Simulation summary

transition-state theory on r2SCAN+rVV10 run on Cu (111), bare, reaction imidazole → N2C3H3* + H* (by N-H scission), 0.88 nm² surface unit cell, gas-phase pressure of 10 Pa (remark: this method missed its lab check on sticking probabilities; assumes that the H is carried off; with estimated vibrations) finished: base-10 logarithm of the per-site net rate in s⁻¹ at 150 °C, assuming no competing reactions = -0.8, base-10 logarithm of the per-site net rate in s⁻¹ at 250 °C, assuming no competing reactions = -0.6, base-10 logarithm of the per-site net rate in s⁻¹ at 350 °C, assuming no competing reactions = -0.4, base-10 logarithm of the per-site net rate in s⁻¹ at 450 °C, assuming no competing reactions = -0.3
transition-state theory on rev-vdW-DF2//r2SCAN+rVV10 run on Mo (110), bare, reaction Ru(C6H6)(chd) → Ru(C6H6)* + chd* (Ru(C6H6)(chd) = (benzene)(1,3-cyclohexadiene)ruthenium), 1.12 nm² surface unit cell, gas-phase pressure of 10 Pa (remark: this method missed its lab check on sticking probabilities; crowded by its periodic images; from a constrained structure, not a true saddle; the adsorbed molecule has a nearly broken bond; the product can fall back, so it assumes a further step that takes 1 s; with estimated vibrations) finished: base-10 logarithm of the per-site net rate in s⁻¹ at 150 °C, assuming no competing reactions = 0.0, base-10 logarithm of the per-site net rate in s⁻¹ at 250 °C, assuming no competing reactions = 0.3, base-10 logarithm of the per-site net rate in s⁻¹ at 350 °C, assuming no competing reactions = 0.5, base-10 logarithm of the per-site net rate in s⁻¹ at 450 °C, assuming no competing reactions = 0.6